CaRh5P2 (Immm) / DFT-r2SCAN / mean Bader charge (Ca) 1.44 e / mean Bader charge (Rh) -0.26 e / mean Bader charge (P) -0.08 e
Sr4AgIn (#15) / DFT-r2SCAN / mean Bader charge (Sr) 1.13 e / mean Bader charge (Ag) -1.85 e / mean Bader charge (In) -2.67 e